DFT results

| Formula | System | Method | Hf–ligand alcohol O bond length [angstrom] | d_min(Hf–O_carboxyl) [angstrom] | Greatest interatomic distance between hafnium and a carboxyl oxygen bonded to it [angstrom] | Shortest Hf–OH2 bond length [angstrom] | Longest Hf–O(H2O) bond [angstrom] |
|---|---|---|---|---|---|---|---|
| [Hf(C₄H₄O₅)(H₂O)₅]²⁺ dissolved in water | dodecahedral, singlet, ligand bound by 1 alcohol O and 2 carboxyl O, protonated at carboxyl O; ligand, in any protonation state: L-malate | B3LYP-D4/C-PCM with no outer waters | 2.012 | 2.160 | 2.296 | 2.234 | 2.343 |